Calculated properties

crystal	symmetry	case	functional	remark	result
KCuTe(11-20) surface	P63/mmc, hexagonal	11.0 Å thick film	HSE12s	doubtful: it includes the strain energy of another functional's geometry	surface energy 0.34 J/m2
TaRu2RhAl2	P4mm, tetragonal	-	LAK	-	density of states N(E) averaged over approximately E_F ± 0.4 eV 0.354 states/eV per atom
HfS2 (hafnium disulphide)	-	Te substitutional on S in a sheet, 1/24 substitution	PBEsol	-	valence band maximum below the vacuum level 6.08 eV
Sc4BBi2	I4/mmm, tetragonal	-	HSE06	-	density of states N(E) averaged over approximately E_F ± 0.2 eV 0.577 states/eV per atom